compound; space group; system; functional; remark; surface formation energy [J m-2]
calcium copper phosphide (CaCuP); P63/mmc; (11-20) surface, film thickness 6.1 Å; SCAN; doubtful: it includes the strain energy of another functional's geometry; 1.27
iridium nickel silicide (Ir2NiSi6); Immm; (1 0 0) surface, film thickness 7.8 Å; RPBE; doubtful: it includes the strain energy of another functional's geometry; 1.28